We ran HSE06 on CdSiN₂ [Pna2₁, no. 33] and found that its net magnetic moment is 0.0 μB/atom.
When antiperovskite Mg₃BiN is calculated with r2SCAN, the shear modulus is 62 GPa and the Young's modulus is 148 GPa.
We ran r2SCAN on W2ReAl2 [Cmmm] and found that its net magnetic moment is 0.0 μB/atom.
We ran r2SCAN+rVV10 on Hg₂Mo₃I₇Br [P-1, no. 2] and found that its mean surface energy of the equilibrium shape is 0.14 J/m², its share of the equilibrium shape on its main form of face is 32 %, its flatness of the equilibrium shape is 1.23, its elongation of the equilibrium shape is 1.33, its sphericity of the equilibrium shape is 0.88 and its formation energy of a 5 nm particle is -0.360 eV per atom.
When La11AgNb4O28 [Pm] is calculated with HSE06, the net magnetic moment is 0.0 μB/atom.
We ran r2SCAN on Zr3InC2Bi [P21/m] and found that its density is 7.89 g/cm³, its cohesive energy is 6.05 eV/atom and its states at Fermi level is 0.244 per eV per atom.
We ran r2SCAN+U on Fe₂O₂(TeO₃) [P-1, no. 2] and found that its shear modulus is 26 GPa and its Young's modulus is 67 GPa.
We ran r2SCAN on the Ti₂TaAu₂N₂(0001) surface [P6₃/mmc, no. 194] and found that its surface energy is 1.0 J/m2.
We ran r2SCAN+rVV10 on a neutral tellurium-site vacancy in LuAgTe₂ [P-42₁m, no. 113] and found that its change of the net moment by a vacancy is 0.00 μB.
When CdZnBe₂Te₄ [I-4, no. 82] is calculated with HSE06, the complexity factor of the holes in HSE06 is 1.5, the hole mass in HSE06, in the lightest direction is 0.45 mₑ, the hole mass in HSE06, in the heaviest direction is 0.47 mₑ, the least vertical distance from the holes' band to the next, near its edge, in HSE06 is 0.02 eV, the assured complexity factor of the holes in HSE06 is 1.5 and the assured density-of-states mass of the holes in HSE06 is 0.59 mₑ.
We ran r2SCAN on the Mo₃Ge₂Si₄(001) surface [Immm, no. 71] and found that its work function is 4.5 eV.
When Cs2MgBr2Cl2 [I4/mmm] is calculated with HSE06, the calculated least direct gap is 5.60 eV.